DFT results

AlSb (F-43m), Ag substituting for Al, 1 in 27 / RS-DDH / calculated widest gap near the Fermi level 1.017 eV / net spin moment of the cell 2 μB / largest spin moment on one atom 0.201 μB; vs measured: undoped AlSb (F-43m): band gap = 1.6 eV (300 K)
Au2CuSn3 (P312), neutral Sn interstitial, 36-atom cell / PBEsol / density of states within about 0.4 eV of the Fermi level 0.349 states/eV per atom
CaNiO3 (R-3c), Y substituting for Ca, 1 in 8 / PBEsol / substitution energy -3.62 eV
La₃Ni₄Si₂ (C2/m) / r2SCAN+rVV10 / density of states within about 0.2 eV of the Fermi level 0.744 states/eV per atom
HfSnS₂Se₂ (P3m1) / rVV10 / calculated widest gap near the Fermi level 0.366 eV / calculated gap between filled and empty levels 0.366 eV
FePt₄Ni₃ (I4/mmm), (100) slab, d_slab = 3.8 Å / PBEsol / work function 5.43 eV
CaPdAs₂ (Cmcm) / HSE06 (remark: doubtful: it includes the strain energy of another functional's geometry) / formation energy -0.81 eV/atom
BeZnSe₂ (Pmn2₁), (110) slab, d_slab = 10.2 Å / HLE17 / electron affinity 4.56 eV
SrRhZn (P4/nmm), (100) slab, d_slab = 9.0 Å / HSE03 / work function 2.96 eV
Ge₂C (I4̄m2), (100) slab, d_slab = 7.0 Å / r2SCAN / mean distance to the nearest neighbour 2.031 Å / distance between the film's outermost nuclei 5.832 Å / shortest distance between two atoms 1.927 Å
YMoO₃ (Pnma), (001) slab, d_slab = 10.4 Å / r2SCAN (remark: not the ground state) / ionization energy 2.96 eV
Ti5Fe4Ga (P4/mmm) / PBEsol / lattice constant a 2.916 Å / lattice constant c 15.27 Å